compound & symmetry & system & theory & remark & CBM depth below vacuum [eV] & experiment \\
\hline
beta-PbO2 & P42/mnm & (110) surface, 14.1 Å film & HSE06 & - & 7.76 & - \\
BaSe3 & Cmcm & (001) surface, 14.6 Å film & LDA & - & 4.12 & - \\
Pb$_3$Sn$_2$SeTe$_4$ & I4/mmm, No. 139 & (100) face, 8.9 Å thin film & BEEF-vdW & - & 4.15 & - \\
TiSn3S3Se5 & Pm & sheet, 1 layer & LDA & doubtful & 6.11 & - \\
Mo$_2$SeTe$_3$ & Cm, No. 8 & sheet, 2 ML & v2-sregTM & doubtful & 4.35 & - \\
Y$_2$NBi & P4/nmm, No. 129 & (100) face, 4.5 Å thin film & GGA-PBEsol & - & 2.82 & - \\
Ag$_2$ClBr & Fmm2, No. 42 & (100) face, 5.6 Å thin film & N12-SX & - & 3.55 & - \\
SrPuO$_4$ & R-3m, No. 166 & (11-20) face, 5.8 Å thin film & HSE06 & doubtful & 3.88 & - \\
Hf$_4$ZrS$_8$Te$_2$ & - & sheet & HSE06 & - & 4.82 & - \\
FInO3Se & P-1, No. 2 & (100) slab, 8.2 Å thick film & GGA-PBEsol & - & 4.51 & - \\
Bi$_2$Te$_3$ & - & sheet & LDA & - & 4.44 & - \\
CuHgSI & Pna2$_1$, No. 33 & (010) face, 8.3 Å thin film & GAM & - & 4.10 & - \\
CuSbS2 & C2/c & (001) surface, 10.6 Å film & LDA & - & 4.95 & CuSbS2 (Pnma): electron affinity = 3.43 eV (XPS) \\
Zr$_2$TiO$_6$ & P4$_2$/mnm, No. 136 & (100) face, 4.8 Å thin film & GGA-PBEsol & - & 3.92 & - \\
InAlTe$_2$ & R3m, No. 160 & (11-20) face, 10.1 Å thin film & HSE06 & doubtful: this k-mesh is coarse for a metal & 4.30 & - \\
YS2 & C2/m & (010) surface, 4.3 Å film & GGA-PBEsol & - & 3.39 & - \\
Cd4ZnSe5 & R3m & (11-20) surface, 6.3 Å film & LDA & - & 4.32 & - \\
Pb$_4$Cd$_2$Se$_5$Te & P-3m1, No. 164 & (10-10) face, 3.7 Å thin film & TASK & - & 3.31 & - \\
Ba3ZnN2O & P4/mmm & (110) surface, 8.6 Å film & r²SCAN+SOC & - & 1.63 & - \\
AgBi$_2$S$_3$F & P2$_1$/m, No. 11 & (010) face, 5.9 Å thin film & HSEsol+SOC & - & 4.43 & - \\
InB$_3$N$_4$ & P3m1, No. 156 & (11-20) face, 6.9 Å thin film & WC & - & 4.45 & - \\
RbSrCl3 & Pnma & (001) surface, 7.6 Å film & GGA-PBEsol & - & 2.02 & - \\
CsHO & Pnma, No. 62 & (100) face, 8.8 Å thin film & LDA & - & 1.14 & - \\
Ga$_2$AlNP$_2$ & I-4m2, No. 119 & (100) face, 5.5 Å thin film & AM05 & - & 4.60 & - \\
MnPt$_3$O$_8$ & - & sheet & r²SCAN+rVV10 & - & 5.83 & - \\
BeTlBr$_3$ & C2/m, No. 12 & (001) face, 5.4 Å thin film & HISS+SOC & - & 2.91 & - \\
Bi$_2$Sb$_3$GaTe$_9$ & Cm, No. 8 & sheet, 1-layer & r²SCAN+D4 & doubtful & 4.68 & - \\
MgHgS$_2$ & - & (010) film, ca. 9 Å thick, in the ordered crystal's own setting, outermost Hg sites occupied by Zn & vdW-DF3-opt1 & - & 4.39 & - \\
Cr$_4$SnS$_8$ & F-43m, No. 216 & (001) face, 10.0 Å thin film & r²SCAN & - & 5.51 & - \\
BaMoF$_6$ & R-3m, No. 166 & (11-20) face, 11.2 Å thin film & HSE06 & - & 4.97 & - \\
W$_3$MoS$_8$ & Pm, No. 6 & sheet, 2 ML & HSE06+D3(BJ) & doubtful & 3.96 & - \\
CaCuBi & P6$_3$mc, No. 186 & (10-10) face, 4.0 Å thin film & HSE12+SOC & doubtful: this k-mesh is coarse for a metal & 2.99 & - \\